Computed values

compound, case, functional, remark, result
amorphous In-Ga oxide (In:Ga = 1:5), "Ga atom (with a share of the trapped electrons; neighbours O at 1.86, 1.89 and 1.91 Å; nearest metal Ga at 2.38 Å; 1.63 Å from the defect) at an O vacancy holding one H (charge -1; as H on metal; the missing O was bonded to 1 In and 2 Ga; nearest metals Ga at 1.4 Å, Ga at 1.6 Å, In at 2.4 Å, Ga at 2.8 Å and Ga at 3.4 Å)", LAK on r2SCAN geometries, "such values missed their lab check; a learned potential made the glass; metals trap two of the electrons, and in HSE06 such forms are almost never as stable as charge +1; the sign means little, as η is near 1", ⁷¹Ga C_Q -19.8 MHz; EFG asymmetry parameter η 0.89
amorphous Ga2O3 (a-Ga2O3), "Ga atom (bonded to 4 O; 3.48 Å from the defect) at an O vacancy holding two H (charge +2; as one H on metal and a hydroxyl; the missing O was bonded to 3 Ga; nearest metals Ga at 1.8 Å, Ga at 1.9 Å, Ga at 2.3 Å, Ga at 3.0 Å and Ga at 3.7 Å)", r2SCAN, such values missed their lab check; a learned potential made the glass, ⁷¹Ga C_Q -21.2 MHz; EFG asymmetry parameter η 0.73
amorphous Ga-Zn oxide (Ga:Zn = 2:1), "Ga atom (bonded to 4 O; 3.82 Å from the defect) at an O vacancy holding two H (charge +2; as one H on metal and a hydroxyl; the missing O was bonded to 2 Ga and 2 Zn; nearest metals Ga at 1.7 Å, Ga at 2.3 Å, Zn at 2.4 Å, Zn at 2.5 Å and Ga at 3.5 Å)", LAK on r2SCAN geometries, such values missed their lab check; a learned potential made the glass, ⁷¹Ga C_Q -12.3 MHz